{"formula": "HfCuGa2", "sg": "P4/mmm", "case": "on the lattice of TaCuGa2", "xc": "GGA-PBEsol", "N(E) within ~0.2 eV of E_F [states/eV per atom]": 0.301, "average electron speed at the Fermi level [10⁵ m/s]": 6.837, "direction-averaged Drude plasma frequency [eV]": 5.378, "ω_p (basal plane) [eV]": 5.021, "free-carrier plasma energy in the c direction [eV]": 6.029, "product of resistivity and electron mean free path, averaged over directions [10⁻¹⁶ Ω m²]": 13.64}
{"formula": "Cr3 Mo1 W2", "sg": "Amm2", "xc": "HSE06", "N(E) within ~0.2 eV of E_F [states/eV per atom]": 0.427}